First-principles data

| Compound | Symmetry | System | Functional | Result |
|---|---|---|---|---|
| GaAlN2 (gallium aluminum nitride) | Cm | - | PET-MAD-S 1.6 (machine-learned potential) | volume 10.9 Å³/atom |
| GeNi4Si3Ti4 | Pm | 16 GPa | GGA-PBEsol | density of states within about 0.4 eV of the Fermi level 0.470 states/eV per atom |